First-principles data

non-crystalline SiO$_2$ of normal mass density from a bond-switching simulation, reaction Si-O + HF → Si-F + H-O of one molecule with one Si-O bond, single typical site, bond length 1.61 Å, target Si coordination: 4 O, leaving O coordination: 2 Si, bond angle at O: 141°, molecule alongside but not yet reacted by r2SCAN+rVV10 (remark: the glass is a bond-switching model) => atoms-in-molecules (AIM) charge on the Si undergoing attack 3.27 e, net atomic charge of the leaving O from Bader analysis -1.63 e, Bader charge on the F atom of the molecule -0.79 e, QTAIM charge of the transferred H atom 0.76 e
a-SiCN:H with 39 at.% H (modeled as Si$_{36}$N$_{22}$C$_{28}$H$_{54}$), reaction Si-CH3 + H2S → Si-SH + CH4 of one molecule with one Si-CH3 bond, TS geometry, one site chosen for a low TS energy (before reaction: bond length 1.88 Å, Si under attack bound to 1 N and 3 C, departing C bound to 3 H and 1 Si at 106°, 112° and 116° from the bond) by r2SCAN+rVV10 (remark: the glass is a bond-switching model) => atoms-in-molecules (AIM) charge on the Si undergoing attack 2.76 e, net atomic charge of the leaving C from Bader analysis -0.41 e, Bader charge on the S atom of the molecule -0.56 e, QTAIM charge of the transferred H atom 0.13 e
porous methylated silica glass (SiCOH) containing two CH3 groups per three Si (modeled by Si$_{27}$C$_{18}$O$_{45}$H$_{54}$), reaction Si-O + H2O → Si-OH + H-O of one molecule with one Si-O bond, at the top of the barrier, for one 1.61 Å bond picked for a low TS, first shell of attacked Si: 4 O, of leaving O: 2 Si, angle at that O: 133° by r2SCAN+rVV10 (remark: the glass is a bond-switching model) => atoms-in-molecules (AIM) charge on the Si undergoing attack 3.26 e, net atomic charge of the leaving O from Bader analysis -1.56 e, Bader charge on the O atom of the molecule -1.40 e, QTAIM charge of the transferred H atom 0.67 e
a-SiC:H (42 at.% H, Si$_{40}$C$_{44}$H$_{60}$), reaction Si-CH3 + HF → Si-F + CH4 of one molecule with one Si-CH3 bond, at one 1.86 Å bond picked as typical, with the attacked Si bonded to 4 C, and the leaving C to 3 H and 1 Si at angles of 107°, 113° and 114° to the bond, in the product by r2SCAN+rVV10 (remark: the glass is a bond-switching model) => atoms-in-molecules (AIM) charge on the Si undergoing attack 2.90 e, Bader charge on the F atom of the molecule -0.87 e